Calculated properties

## ordered Mg0.125Cd0.25Zn0.625O (space group Pm)
DFT (r2SCAN) results
ΔEf: -1.67 eV atom⁻¹

## Ca2AlGeAs (space group P2_1/m), (010) surface plane, film 16.9 angstroms in thickness
DFT (r2SCAN) results
γ_surf: 0.88 J/m^2

## Ge3Se2Te (space group P2_1/m), (010) surface plane, film 8.1 angstroms in thickness
DFT (r2SCAN) results
electron affinity χ: 4.20 eV

## BaZn2AlGe (space group I4mm), (100) surface plane, film 11.1 angstroms in thickness
DFT-PBEsol results
E_vac − EF: 3.43 eV

## Na2CoSnO4 (space group P2/m)
DFT (LDA) results
largest local magnetic moment (spin contribution): 2.522 Bohr magnetons

## rock-salt gallium telluride (space group Fm-3m), Al on the Ga site (AlGa), 1-in-27 replacement
r2SCAN+SOC results
remark: doubtful: it includes the strain energy of another functional's geometry
substitution energy E_sub: -0.36 eV

## Cd5ZnO6 (space group C2/m), Bi on the Cd site (BiCd) (site 2 of 3), 5% Bi doping
DFT (r2SCAN) results
unit-cell parameter a: 5.720 angstrom
cell length b: 9.916 angstrom
c lattice constant: 5.703 angstrom
average bond length at the dopant site (6 nearest neighbors): 2.392 angstrom
ΔV/V (per-atom volumes): 1.815 %

## IrCo4Pt (space group P-3m1), (10-10) surface, 4.5 Å film
PBEsol+DMFT results
largest screened d-shell local moment in the paramagnetic phase: 1.522 Bohr magnetons
maximum instantaneous local moment of a d shell: 1.871 Bohr magnetons
quasiparticle mass enhancement factor m*/mb: 3.011

## Cu3Au-type PtNi3, Ir on the Ni site (IrNi), 1-in-24 replacement
DFT-PBEsol results
density of states N(E) averaged over approximately EF ± 0.4 eV: 1.543 states/eV per atom
spin polarisation of the electronic states near the Fermi level: -41.77 %
largest local magnetic moment (spin contribution): 0.748 Bohr magnetons

## Hf8FeCoZn2 (space group I4/mmm)
DFT-PBEsol results
magnetic moment per atom: 0.08 μB per atom

## Mg4SnTe4Se (space group Cm)
PET-OMat-S (machine-learned potential) results
G_Hill: 6.92 GPa
Hill-averaged Young's modulus: 19.29 GPa
ω_max(Γ) of the simulation cell: 280.5 cm^-1
Mg4SnTe5–Mg4SnSe5 mixing energy (Imm2 endmembers as reference): 0.758 meV/atom
isotropic Poisson ratio (VRH): 0.394
longitudinal sound speed in the polycrystalline material: 3.212 km s⁻¹

## In3N2As (space group Cm)
DFT (r2SCAN) results
unit-cell parameter a: 14.14 angstrom
cell length b: 3.781 angstrom
c lattice constant: 8.883 angstrom

## Mg3HfZr12 (space group P4/mmm)
DFT-PBEsol results
density of states N(E) averaged over approximately EF ± 0.4 eV: 1.092 states/eV per atom

## TiRuNiAl (space group F-43m), neutral antisite Al on the Ru sublattice (AlRu), 32-atom supercell, referenced to the pure elements
BLYP results
remark: doubtful: it includes the strain energy of another functional's geometry
formation enthalpy: 1.58 eV

## In3P2As (space group Pmn2_1), (100) surface plane, film 4.2 angstroms in thickness
hybrid DFT (HSE06) results
calculated lowest direct band-gap energy E_dir: 2.445 eV

## CuAl6 (space group R-3)
DFT (r2SCAN) results
density of states N(E) averaged over approximately EF ± 0.4 eV: 0.380 states/eV per atom

## Ba2VN3 (space group Cmce), P on the N site (P_N) (site 2 of 3), 1-in-12 replacement
DFT (r2SCAN) results
substitution energy E_sub: 0.71 eV

## La6C2BiSb (space group Fm-3m)
SOGGA results
density of states N(E) averaged over approximately EF ± 0.4 eV: 0.716 states/eV per atom
G_Hill: 41.76 GPa
Hill-averaged Young's modulus: 104.1 GPa
La3CSb–La3CBi mixing energy (Pm-3m endmembers as reference): 0.826 meV/atom
isotropic Poisson ratio (VRH): 0.247
longitudinal sound speed in the polycrystalline material: 4.102 km s⁻¹

## CaAuBi (space group Cmc21)
HSEsol results
remark: doubtful: the average over energy may be far from the value at the Fermi level itself, and can even change the other way
density of states N(E) averaged over approximately EF ± 0.4 eV: 0.112 states/eV per atom

## HgZn4STe4 (space group R3m), (11-20) surface, 6.4 Å film
PET-OMat-S (machine-learned potential) results
γ_surf: 0.16 J/m^2

## Rh8Al7Sb (space group Fd-3m), widely separated impurity pair
HSEsol results
remark: doubtful: it includes the strain energy of another functional's geometry
pair interaction energy (negative = attractive): -0.122 eV

## ZrWMo2S8 (space group P3m1), neutral vacancy on the Mo sublattice (VMo) (site 1 of 2), 36 atoms per supercell
DFT (LDA) results
remark: doubtful: the cells may differ in a second way, such as a distortion that only some of them made, so their differences needn't come from the stated change
density of states N(E) averaged over approximately EF ± 0.4 eV: 0.191 states/eV per atom

## Gd2NCl3 (space group Pbcn), neutral Cl vacancy (8-fold site), 24-atom cell, from the pure elements
SevenNet-l3i5 (machine-learned potential) results
formation enthalpy: 3.33 eV

## triclinic CaGe2O5
DD-RSH-CAM results
calculated largest gap near EF: 6.495 eV
calculated gap between the highest occupied and lowest unoccupied levels: 6.495 eV